Computed values

1. Bi2OS2 (Ibam): PET-OMAD-S+D3(BJ) (machine-learned potential) mean atomic volume 20 Å³ per atom